First-principles data

At the r2SCAN shifted to the HSE06 gap level, YAl$_{3}$N$_{4}$ (space group Cm) shows a RI (long-wavelength limit) of 2.18, an electronic contribution to the dielectric constant of 4.76, a real part of the complex refractive index at 589 nm of 2.24, a long-wavelength birefringence of 0.069, an optical anisotropy Δn (589 nm) of 0.080 and a V-number of 27.
At the r2SCAN shifted to the HSE06 gap level, SrNdH$_{5}$ (space group I4$_{1}$md) shows a RI (long-wavelength limit) of 2.27, an electronic contribution to the dielectric constant of 5.16, a real part of the complex refractive index at 589 nm of 2.44, a long-wavelength birefringence of 0.002, an optical anisotropy Δn (589 nm) of 0.033 and a direct absorption edge (α = 1 μm⁻¹) of 3.23 eV.
At the r2SCAN+U shifted to the HSE06 gap level, Pb$_{2}$VO(PO$_{4}$)$_{2}$ (space group P2$_{1}$/c) shows a RI (long-wavelength limit) of 1.88, an electronic contribution to the dielectric constant of 3.54, a real part of the complex refractive index at 589 nm of 1.91, a long-wavelength birefringence of 0.109, an optical anisotropy Δn (589 nm) of 0.117 and a V-number of 39.
According to r2SCAN+rVV10 shifted to the HSE06 gap, BaBiSe$_{3}$ (space group C2/m) has a RI (long-wavelength limit) of 3.20, an electronic contribution to the dielectric constant of 10.3, a real part of the complex refractive index at 589 nm of 3.40, a long-wavelength birefringence of 0.627, an optical anisotropy Δn (589 nm) of 0.357 and a direct absorption edge (α = 1 μm⁻¹) of 1.46 eV.